Q: What does r2SCAN meta-GGA give for aluminum at the Σ19 (331)[1$\bar{1}$0] symmetric tilt grain boundary in face-centered cubic copper (Γ = 1/1.11 atoms/nm²) (remark: this method missed its lab check)?
A: The segregation energy from a substitutional site in bulk Cu (negative if bound) (most stable site) is -0.12 eV.